Computed values

rev-vdW-DF2 run on W-site Mg in free-standing 2H-WSe2 single layer (remark: a lower bound, as the guest's own compounds aren't counted; not checked against measurements) finished: E_form (neutral, W-rich, hcp Mg reservoir) = 2.44 eV, E_form (neutral, Se-rich, hcp Mg reservoir) = 0.96 eV
r2SCAN+rVV10 run on Mo-site Ir in free-standing 2H-MoSe2 single layer (remark: a lower bound, as the guest's own compounds aren't counted; not checked against measurements) finished: energy of formation when neutral, molybdenum-rich, taking iridium from its fcc crystal = 3.41 eV, energy of formation when neutral, selenium-rich, taking iridium from its fcc crystal = 1.37 eV
r2SCAN+rVV10 run on S-site Ag in free-standing 2H-MoS2 single layer (remark: a lower bound, as the guest's own compounds aren't counted; not checked against measurements) finished: energy of formation when neutral, molybdenum-rich, taking silver from its fcc crystal = 2.09 eV, energy of formation when neutral, sulfur-rich, taking silver from its fcc crystal = 3.47 eV
HSE run on a vacancy of Sb in free-standing monolayer antimonene (buckled honeycomb) (remark: depends on the cell's size; not checked against measurements) finished: ΔEf (q = 0, solid Sb reference) = 1.76 eV, formation energy when neutral (with Sb from the monolayer itself) = 1.82 eV
rev-vdW-DF2 run on S-substitutional Si in freestanding ML 1T-HfS2 (remark: a lower bound, as the guest's own compounds aren't counted; not checked against measurements) finished: neutral defect formation energy (Hf-rich, Si from diamond-structure Si) = 2.55 eV, neutral defect formation energy (S-rich, Si from diamond-structure Si) = 4.91 eV
rev-vdW-DF2 run on In adatom on a freestanding 1T-phase PtSe2 monolayer (remark: not checked against measurements) finished: ΔEf (q = 0, solid In reference) = 0.68 eV
HSE run on gold ad-atom on a free-standing single sheet of hexagonal BN (remark: not checked against measurements) finished: neutral defect formation energy referenced to fcc Au = 2.87 eV
HSE run on Sb adatom on a freestanding 1T-phase HfSe2 monolayer (remark: not checked against measurements) finished: ΔEf (q = 0, solid Sb reference) = 2.21 eV
r2SCAN+rVV10 run on S-site Au in free-standing 2H-WS2 single layer (remark: not checked against measurements) finished: formation energy when neutral (from fcc Au and α-S) = 3.95 eV
r2SCAN+rVV10 run on Te-site Si in free-standing 2H-MoTe2 single layer (remark: a lower bound, as the guest's own compounds aren't counted; not checked against measurements) finished: neutral defect formation energy (Mo-rich, Si from diamond-structure Si) = 1.24 eV, neutral defect formation energy (Te-rich, Si from diamond-structure Si) = 1.58 eV
rev-vdW-DF2 run on Re on the Mo sublattice in 2D Janus MoSSe (2H, free-standing monolayer) (remark: not checked against measurements) finished: E^f[D^0] with hcp Re and bcc Mo as reservoirs = 1.86 eV
r2SCAN+rVV10 run on B on P's site in free-standing monolayer phosphorene (remark: not checked against measurements) finished: formation energy when neutral (from α-B and black P) = 0.70 eV, formation energy when neutral (with P from the monolayer itself and the rest from the elements) = 0.79 eV